First-principles data

HSE06 run on rock-salt magnesium monoxide, Nb substitutional on Mg finished: emission width at 300 K (hole capture at charge +1) = 0.77 eV
r2SCAN run on alpha-quartz silicon(IV) oxide, Ce substitutional on Si finished: unpaired electrons (charge +2) = 0.0, unpaired electrons (charge +1) = 1, unpaired electrons (charge 0) = 0.0, unpaired electrons (charge -1) = 1, local moment on the Ce atom (charge +1, in its PAW sphere) = -0.01 μB, local moment on the Ce atom (charge -1, in its PAW sphere) = 0.94 μB
r²SCAN-D4//ωB97X-D3(BJ) run on gaseous AlH(NEtMe2), name: (ethyldimethylamine)hydridoaluminium (remark: not checked against measurements) finished: vertical ionization energy = 6.26 eV, adiabatic ionization energy = 5.87 eV
r2SCAN run on amorphous In-Ga-Zn-O (In:Ga:Zn = 1:1:4), Zn atom (bonded to 4 O; 3.46 Å from the defect) at interstitial H (charge -1; as a hydroxyl; nearest metals Ga at 2.5 Å, Zn at 2.6 Å, Zn at 2.6 Å, In at 2.6 Å and Zn at 2.7 Å) (remark: such values missed their lab check; a learned potential made the glass; it may ionize in a larger cell; metals trap two of the electrons, and in HSE06 such forms are almost never as stable as charge +1; the sign means little, as η is near 1) finished: quadrupole coupling C_Q of ⁶⁷Zn = -17.7 MHz, field-gradient asymmetry η = 0.95
r²SCAN+rVV10 run on O3 bound to hydroxylated monoclinic HfO2(-111), areal OH densities: terminal 2.3/nm², bridging 2.3/nm², coverage 0.76 × 10¹⁴ cm⁻², molecular state finished: net Bader charge on the adsorbate = -0.27 e, vacuum level shift on adsorption = -0.13 eV
ωB97M-V/SMD//B3LYP-D4 run on acidic hydrolysis of the SiC or SiCO cluster model SiF3-CH2SiH3 at its Si–C bond by H3O⁺ in the aqueous phase, 3 additional explicit H₂O, etchant at 1 mol L⁻¹, associative reaction path (remark: this method missed its lab check; the change with temperature is unreliable; probably too high, as the hydronium must stay beside the bond) finished: Gibbs energy barrier at 80 °C (largest rise from the reactants or any minimum reached first) = 194.1 kJ/mol, log10 of the Eyring rate per bond in s⁻¹ (80 °C, 1 mol/L of etchant) = -15.8, Gibbs energy barrier at 160 °C (largest rise from the reactants or any minimum reached first) = 211.5 kJ/mol, log10 of the Eyring rate per bond in s⁻¹ (160 °C, 1 mol/L of etchant) = -12.5
LC-ωPBE-D3(BJ)/SMD//B3LYP-D4 run on aqueous cleavage of the Ge-Ge bond of GeH2(GeH3)-GeH3 (a cluster model of germanium) by F⁻ with NH4⁺, extra explicit H2O: 3, etchant: 1 mol/L, preassociated, pathway: direct, no adduct (remark: this method missed its lab check; ωB97M-V's barriers for Ge and SiGe are far above those from measured etch rates) finished: Gibbs energy barrier at 25 °C (largest rise from the reactants or any minimum reached first) = 165.1 kJ/mol, log10 of the Eyring rate per bond in s⁻¹ (25 °C, 1 mol/L of preassociated etchant) = -16.1
scalar-relativistic PBE0 run on an isolated pair of neutral Y and Au atoms, lowest electronic state found, classical scattering by the repulsive part of the potential, by centre-of-mass energy (remark: not checked against measurements) finished: momentum-transfer cross section (at 100 eV) = 5.14 Å², momentum-transfer cross section (at 300 eV) = 3.38 Å², momentum-transfer cross section (at 1000 eV) = 1.98 Å², momentum-transfer cross section (at 3000 eV) = 1.09 Å²
r2SCAN run on hcp osmium (remark: not checked against measurements) finished: share of the projected density of states at the Fermi level (Os s orbitals) = 2 %, share of the projected density of states at the Fermi level (Os p orbitals) = 4 %, share of the projected density of states at the Fermi level (Os d orbitals) = 93 %
rev-vdW-DF2 run on trimethyl(pyrrolidino)silane adsorbed on bare Co(0001), coverage 0.68 × 10¹⁴ cm⁻², molecular state (remark: the same calculation in r2SCAN+rVV10 missed its lab check; at best metastable, as a reacted form is lower in r2SCAN+rVV10) finished: adsorption energy (negative if bound) = -0.96 eV
transition-state theory on rev-vdW-DF2//r²SCAN+rVV10 run on pristine (100) surface of TiN, RuO4 adsorbed on a full inhibitor layer of pyridine (bound by pyridine → C5H4N* + ½ H2; 4.5 per nm²), surface cell area 1.78 nm², p = 10 Pa (remark: not checked against measurements; its electronic state is in doubt; the adsorbed precursor is ionized, so this holds only at about one per cell; with estimated vibrations) finished: log10 of the equilibrium fractional coverage by the intact molecule, ignoring reactions (250 °C) = 0.0
PBEsol run on 4H-carborundum in P63mc, interstitial H (H_i) diffusion, path: the lowest for long-range travel within one plane, charge +1 (remark: a rival form or path lies close; not checked against measurements) finished: migration volume (positive if pressure raises the barrier) = -0.7 Å³, slope of the migration barrier with tensile biaxial strain in the (001) plane = 32 meV/%, slope of the migration barrier with tensile strain under uniaxial stress along [100] (minimum over orientations) = -11 meV/%, slope of the migration barrier with tensile strain under uniaxial stress along [100] (maximum over orientations) = 59 meV/%